{"compound": "Zr2Rh on GaN(0001)", "method": "r2SCAN with HSE06 band edges", "remark": "this method failed its lab check", "electron barrier [eV]": 1.75, "hole barrier [eV]": 1.41}
{"compound": "dimolybdenum nitride (001)/barium zinc fluoride (010)", "method": "r2SCAN+rVV10 with HSE06 band edges", "remark": "this method failed a lab check: a barrier's change between two metals on one substrate", "electron barrier [eV]": 0.61, "hole barrier [eV]": 6.56}
{"compound": "Sc3Si5 contact to SiGe(001)", "method": "r2SCAN with HSE06 band edges", "electron barrier [eV]": 0.31, "hole barrier [eV]": 0.73}
{"compound": "nickel(111) deposited on ceria(111)", "method": "r2SCAN+rVV10 with HSE06 band edges", "electron barrier [eV]": 0.81}